Computed values

formula, space group, system, theory, remark, substitution energy [eV]
Cu3SbS4, Pmn21, "Te substituting for Sb, 1 in 4", r2SCAN+D3(BJ), doubtful: it includes the strain energy of another functional's geometry, 0.96